1. barium lanthanum oxide (Ba2La2O5) [P21/c]: PBEsol (remark: doubtful) hole effective mass (harmonic mean over directions) 2.836 m₀
2. Pb2Cd2SSe3 [P3m1]: PBEsol hole effective mass (harmonic mean over directions) 0.645 m₀
3. Al2ZnSnN4 [Pm]: r²SCAN hole effective mass (harmonic mean over directions) 0.609 m₀
4. C3H5AuIN [P21/m]: PBEsol+D3(BJ) (remark: doubtful) hole effective mass (harmonic mean over directions) 2.190 m₀
5. ilmenite-type ZnSiO3, -1% biaxial strain in the (10-10) plane: HSE06 (remark: doubtful) hole effective mass (harmonic mean over directions) 1.777 m₀
6. lanthanum silver gold oxide (La2AgAuO4) [P-1], +2% uniaxial strain along [010]: r²SCAN-L (remark: doubtful) hole effective mass (harmonic mean over directions) 0.908 m₀
7. strontium mercury fluoride (SrHgF4) [Cmcm]: SOGGA (remark: doubtful) hole effective mass (harmonic mean over directions) 2.079 m₀
8. C18H12F4 [P-1], +1% uniaxial strain along [010]: r²SCAN+D3(BJ) (remark: doubtful) hole effective mass (harmonic mean over directions) 0.596 m₀
9. spinel Ga2ZnO4 [Fd-3m], +0.5% biaxial strain in the (001) plane: HSE06 (remark: doubtful) hole effective mass (harmonic mean over directions) 1.490 m₀
10. yttrium niobium oxide (Y3NbO7) [Cmcm], +2.4% biaxial strain in the (001) plane: PBEsol hole effective mass (harmonic mean over directions) 2.003 m₀, E_strain 12.40 meV/atom, average in-plane stress (tensile positive) 6.231 GPa
11. Hg6TeS3Se2, two-dimensional structure, +1.6% biaxial strain in its plane: r²SCAN hole effective mass (harmonic mean over directions) 0.276 m₀, E_strain 1.799 meV/atom, average in-plane stress σ2D (+ tensile, − compressive) 0.644 N/m
12. C7H3ClN2O2 [P-1], at 1.5 GPa: LDA (remark: doubtful) hole effective mass (harmonic mean over directions) 3.894 m₀